formula & system & functional & remark & highest occupied state relative to that of the ferroelectric Pca2_1 phase (anion alignment) [eV] & CBM position referenced to the CBM of the polar Pca21 phase, using anion alignment [eV] \\
\hline
tetragonal P42/nmc HfO2 co-doped with Y on 6.25% of cation sites and H on 3.12% of anion sites & relaxed lattice parameters and positions (zero stress), one Hf30Y2O62H2 SQS, no configurational averaging & HSE06 on r2SCAN+rVV10 geometries & not checked against measurements & 0.23 & 0.19 \\